- regular Si–O bond near the a-SiO2/a-InGaZnO4 interface (model 2), 0.8 Å into the amorphous SiO2 from interface 2, total charge 0, reaction: Si-O + H2O → Si-OH + H-O: r2SCAN (remark: one path at one site in one model; an end point may not be fully relaxed; the path dips below its end; not checked against measurements) energy of the final state relative to the neutral site alone and H2O in the gas 0.64 eV
- host In-O bond close to the interface of an amorphous Al2O3 film on amorphous InGaZnO4, 3.3 Å into the amorphous InGaZnO4 from interface 2, total charge 0, reaction: In-O + H2O → In-OH + H-O: r2SCAN+rVV10 (remark: one path at one site in one model; may include a change elsewhere in the stack; the products have a lower arrangement; not checked against measurements) energy of the final state relative to the neutral site alone and H2O in the gas -0.14 eV